Simulation summary

bare β-Si3N4(0001), Al atom (bonded to 3 N of the surface) of reacted AlCl3 (split into Al (on N) and 3 × Cl (on Si)), coverage 0.67 per nm²; PBEsol ΔSCF on r²SCAN+rVV10 geometries (remark: its lab check passed, but had no case like this; the surface is metastable, as it has a lower form; its calibration, in a metal, may not carry over; other products may be lower); BE(Al 2p3/2) relative to E_vac of the surface prior to adsorption (single-line experimental calibration) 80.48 eV
gaseous HfCl4(AsH3)⁻, doublet, anion of: (arsine)tetrachlorohafnium; ωB97X-D3(BJ); maximum Hirshfeld spin population on a single Cl atom 0.07; Hirshfeld spin population on the arsine ligand 0.18
polar o-Hf₀.₅Zr₀.₅O₂ with 6.25% of the cations replaced by Si, (111) thin film, in-plane biaxial strain -2%, one Hf₁₅Zr₁₅Si₂O₆₄ quasirandom supercell, homogeneous ferroelectric switching along the polar/spacer layer-exchange path; DFT (PBEsol) (remark: the same calculation in r2SCAN+rVV10 missed its lab check; real films switch at far lower fields); theoretical intrinsic coercivity from the steepest slope of the polarization-reversal path, forward 9.9 MV/cm; homogeneous-switching coercive field from the path's steepest slope, backward 8.5 MV/cm
unsupported (111) nanosheet comprising 5 cationic layers of orthorhombic Pca21-Hf₀.₅Zr₀.₅O₂, polar axis c, Hf and Zr in alternate planes, in-plane lattice relaxed, with areas as cut, with 1 × (OH⁻ added on the positive face and H⁺ added on the negative face) per 45 Å² cell; one-shot HSE06 on r²SCAN+rVV10 orbitals and geometries (remark: this method missed its lab check; sensitive to the arrangement of H; the k-mesh can miss a band edge); bulk-referenced IP on the positive side of the polarization 7.33 eV; bulk-referenced ionization potential of the negatively polarized surface 7.22 eV
palladium in Fm-3m, no. 225, Nᵢ center, other low-energy N position, CN = 6 (Pd), 1.96 Å to the nearest regular Pd lattice site; RPBE on rescaled r²SCAN geometries (remark: not checked against measurements; run without spin, though r2SCAN would give the crystal moments); E − E_ref (no ZPE, ref. = most stable site in r2SCAN, with N adjacent to 4 Pd) 0.03 eV
gallium arsenide in F-43m, no. 216, under [110] uniaxial compressive stress; DFT (PBEsol); compressive Cauchy stress at a compressive strain of 12% 17.4 GPa; compressive Cauchy stress at a compressive strain of 14% 20.0 GPa
monoclinic cobalt diantimonide in P2₁/c, no. 14, r²SCAN meta-GGA geometry, axes labelled c, a, b from longest to shortest; r²SCAN + Boltzmann transport with a constant mean free path (remark: not checked against measurements); three-axis average of the transverse orbital MR at a field-mean free path product of 100 T nm 2.9 %; three-axis average of the transverse orbital MR at a field-mean free path product of 1000 T nm 140 %; longitudinal orbital magnetoresistance Δρ/ρ at Bℓ = 100 T nm, averaged over three axes 0.89 %; longitudinal orbital magnetoresistance Δρ/ρ at Bℓ = 1000 T nm, averaged over three axes 19 %
wurtzite-type Al₀.₆₇Sc₀.₃₃N(0001) capacitor with Ti-terminated TiN(111) electrodes at zero bias, 8 cation planes thick, ordered alloy with zigzag chains of the rarer cation, rock-salt TiN strained to fit the film, abrupt single-domain model, with 1 N added for each outermost cation at its top interface; TASK on r²SCAN+rVV10 geometries (remark: not checked against measurements; the electrode is strained by up to 5.6%; an electrode reconstructed; such voltages were far off in lab checks, mostly with the wrong sign); top-minus-bottom electron barrier asymmetry at D = 0, expressed as a voltage 1.00 V
HfO2 in Pca21, vacancy of Hf, net spin 0 μB at charge -2 and 1 μB at charge -3, in a metastable form at charge -3; HSE06 hybrid DFT (remark: one charge is never the lowest (negative U)); generalized coordinate change ΔQ, charge states -2/-3 5.78 amu^½ Å; largest atom displacement on changing charge state, -2/-3 1.05 angstrom
interstitial O in non-crystalline In-Zn oxide of metal ratio In:Zn = 5:1, at a site where it rests at charge 0 as a peroxide ion, with O bonded to In at 2.19 Å, In at 2.26 Å, In at 2.37 Å, and O bonded to In at 2.18 Å, Zn at 2.20 Å, In at 2.23 Å, Fermi level at the conduction band minimum, against ½O2; DD-PBE0 (remark: a learned potential made the glass; not checked against measurements, and a related check on crystals missed; one site in one model); energy of formation for charge state 0 0.65 eV; energy of formation for charge state -2 -0.95 eV
δ-ZnCl₂(100) surface, reaction Zn* + 2 Cl* + TMEDA(g) → Zn vacancy + ZnCl2(TMEDA)(g) (TMEDA = tetramethylethylenediamine) at a top Zn atom (originally bonded to 4 Cl), in-plane supercell area: 1.82 nm2; rev-vdW-DF2//r²SCAN+rVV10 (remark: not checked against measurements); energy of the overall reaction per atom removed 0.54 eV
niobium in Im-3m, no. 229, C interstitial at the (112) CTB, after a lateral shift from the ideal structure; RPBE on r²SCAN geometries (remark: not checked against measurements; may be too low, as whole planes slid; may not be converged with the cell's size); defect–fault interaction energy at the energetically preferred fault site, negative if attractive -0.006 eV
amorphous In-Zn oxide (In:Zn = 1:1), In atom (bonded to 4 O; to 5 O without the defect; 2.71 Å from the defect) at an O vacancy (charge +2; the missing O was bonded to 3 In and 1 Zn; nearest metals Zn at 2.1 Å, In at 2.2 Å, In at 2.5 Å, In at 2.7 Å and Zn at 3.4 Å); r2SCAN meta-GGA (remark: such values missed their lab check, which had only other elements; a learned potential made the glass); ¹¹⁵In nuclear quadrupole coupling constant (C_Q) -294 MHz; quadrupolar asymmetry parameter ηQ 0.14
gas-phase reaction HfCpCl3 + Si(NH2)4 → Hf(NHSi(NH2)3)CpCl2 + HCl, second reactant: a molecular model of an amino group; surface modeled: silicon nitride; PBE0-D3(BJ)//ωB97X-D3(BJ) (remark: not checked against measurements; the saddle lies below the separated products; another of the model's groups binds in the highest saddle, which may lie too low); activation enthalpy ΔH‡ at 298 K for the singlet pathway from isolated reactants -11.2 kJ/mol
*Mo(NH₂)Cl₄ → *Mo(HCl)(NH)Cl₃ on β-Mo₂N(001) (Mo/N termination); rev-vdW-DF2 (remark: this method missed its lab check); activation barrier relative to the adsorbed reactant 1.61 eV
zinc blende AlN with Ga on 83.3% of the cation sites, stress-free, one quasi-random Ga40Al8N48 cell; r²SCAN+rVV10; unit-cell edge length a 4.468 angstrom
molybdenum in Im-3m, no. 229, free-standing [110] nanowire (d = 1.71 nm), 65 atoms/cell, 300 K, I ∥ wire axis, site-projected within atomic spheres; r2SCAN meta-GGA (remark: the k-mesh may miscount a channel); ballistic conductance projected onto the under-coordinated atoms, normalised to the total 65.0 %
clean Ge(001)-2×1, neutral Si atom on Ge's site, 1.28 nm² cell; rev-vdW-DF2//r²SCAN+rVV10 (remark: r2SCAN+rVV10 missed its lab check); E_seg, 9th → 6th layer (negative if favorable) 0.00 eV
free-standing 2H-MoS₂ monolayer with Ag at the S site; HSE06 hybrid DFT (remark: such sites, shapes and spins missed their lab check); total magnetic moment (spin only) in charge state +1 0.0 Bohr magnetons; d_min(Ag–Mo) in charge state +1 2.85 angstrom; net Bader charge of Ag in the +1 charge state 0.20 e; total magnetic moment (spin only) in charge state 0 1 Bohr magnetons; d_min(Ag–Mo) in charge state 0 2.83 angstrom; net Bader charge of Ag in the 0 charge state 0.19 e
silicon, Nᵢ-Sn_{Si} pair, charge +1, atom: N with 3 Si at 1.71 to 1.76 Å, part of the defect; HSE06 ΔSCF on r²SCAN geometries (remark: such values missed their lab check; one k-point can split like atoms by about 0.3 eV); N 1s core-level shift with respect to N_Si in the -1 charge state 0.58 eV
aqueous-phase [Cu(N₂H₄)(H₂O)₃]+, tetrahedral, singlet, ligand bound by 1 amine N; ligand, in any protonation state: hydrazine; ωB97M-V/SMD//B3LYP-D4 with 12 explicit outer waters; sum of IAO charges on the outer-shell water molecules 0.15 e
CH₃ adsorbed on Co/Si-terminated CoSi(100), periodic surface cell of 1.17 square nanometres; r²SCAN+rVV10//rev-vdW-DF2 (remark: not checked against measurements; the surface itself rearranges; at best metastable in rev-vdW-DF2; the slab's lower magnetic state isn't used); adsorption energy per adsorbate averaged over the adlayer, 13.7 per square nanometre, negative if bound -0.96 eV
gaseous Mo(CO)4(PH3), name: tetracarbonyl(phosphine)molybdenum; ωB97X-D3(BJ); widest angle at molybdenum between Mo–C and Mo–P bonds 179 °
Pt(CH₃)₂(ads) → Pt(CH₃)(ads) + CH₃(ads) on Pt(111); harmonic transition-state theory on optB88-vdW//rev-vdW-DF2 (remark: the same calculation in rev-vdW-DF2 missed its lab check on barriers; no saddle, as the path falls straight to the products); log10 of the forward rate coefficient in s⁻¹ at 200 °C 8.0; log10 of the forward rate coefficient in s⁻¹ at 300 °C 8.8; log10 of the forward rate coefficient in s⁻¹ at 400 °C 9.3; log10 of the backward rate constant in site⁻¹ s⁻¹ at 300 °C and unit coverages 8.6
gaseous SeOBr2⁺, doublet, cation of: dibromooxoselenium; ωB97X-D3(BJ); harmonic vibrational wavenumber (mode 1 of 6, in increasing order) 104 1/cm; harmonic vibrational wavenumber (mode 2 of 6, in increasing order) 130 1/cm; harmonic vibrational wavenumber (mode 3 of 6, in increasing order) 209 1/cm; harmonic vibrational wavenumber (mode 4 of 6, in increasing order) 312 1/cm; harmonic vibrational wavenumber (mode 5 of 6, in increasing order) 337 1/cm; harmonic vibrational wavenumber (mode 6 of 6, in increasing order) 718 1/cm
gas-phase oxidative addition Rh(MeCp) + NH3 → RhH(MeCp)(NH2); PW6B95-D3(BJ)//ωB97X-D3(BJ) (remark: the same calculation in ωB97M-V missed its lab check on activation energies); enthalpy barrier at 298 K with respect to the free reactants on the triplet potential energy surface 16.9 kJ/mol
hydroxylated (10-10) surface of wurtzite ZnO (3.0 terminal OH/nm², 3.0 bridging OH/nm², 3.0 H₂O/nm²), band of the symmetric O-H stretch of hydrogen-bonded OH2 bonded to Zn (4 modes per cell), slab model with a cell area of 1.3 nm²; rev-vdW-DF2; ⟨d⟩ of the stretching bonds 1.016 angstrom
melt-quenched amorphous InGaZnO₄ (quench rate 270 K/ps), O atom (neighbours Ga at 1.86 Å (which has 4 O), Zn at 1.95 Å (4 O), Zn at 2.06 Å (4 O), Ga at 2.20 Å (4 O); 2.41 Å from the defect) at interstitial H (charge -1; as H on metal; nearest metals Ga at 1.6 Å, Zn at 2.3 Å, Zn at 2.5 Å, In at 3.1 Å and Ga at 3.1 Å); HSE06 ΔSCF on r²SCAN geometries (remark: not checked against measurements; a learned potential made the glass; usually not the lowest form at this charge; without the cell's charged background, about 0.2 eV higher per unit of positive charge); XPS chemical shift ΔEb of the O 1s level relative to its mean in the defect-free film -0.06 eV
HfO₂ on (0001)-oriented GaN, O atom (bonded to 1 Ga at 1.83 Å and 1 Hf at 1.94 Å with an angle of 161°; 1.0 Å into the amorphous HfO2 from the interface at the Ga face (0001) of GaN) in a stack; PBEsol ΔSCF on HSE06 geometries (remark: atoms' shifts narrowly missed their lab check; one small model of the interface); O 1s binding energy shift relative to the average inside the amorphous HfO₂ -0.62 eV; O 1s BE shift due to initial-state effects, relative to the average BE inside the a-HfO₂ layer -0.49 eV; final-state part of the O 1s CLS (vs. a-HfO₂ interior mean) -0.13 eV
CH2OH adsorbed on Si-terminated C54-TiSi2(111); rev-vdW-DF2; shortest adsorbate-to-substrate C–Si bond distance 1.93 angstrom; shortest adsorbate-to-substrate O–Ti bond distance 2.24 angstrom; intra-adsorbate C–H bond length 1.10 angstrom; intra-adsorbate C–O bond length 1.46 angstrom; intra-adsorbate O–H bond length 0.98 angstrom
AlN(10-10), with one OH on each top Al and one H on each top N, after replacing 6.5 OH per nm² by Cl, reaction OH(surface) + HCl(g) → Cl(surface) + H2O(g), in-plane supercell area: 0.93 nm2; RPBE//r²SCAN+rVV10 (remark: not checked against measurements; the starting surface has a lower form); mean ΔE_rxn from zero up to this coverage 0.04 eV; mean reaction energy between 4.3 nm⁻² and this coverage 0.18 eV
Si₂Cl₆ adsorbed on the (10-12) facet of NbSi₂ with Si as the terminating layer; r²SCAN+rVV10//rev-vdW-DF2 (remark: the same calculation in rev-vdW-DF2 missed its lab check on binding energies); adsorption free energy in the harmonic approximation at 200 °C and 10 Pa 0.77 eV; adsorption free energy in the harmonic approximation at 300 °C and 10 Pa 1.03 eV; adsorption free energy in the harmonic approximation at 400 °C and 10 Pa 1.29 eV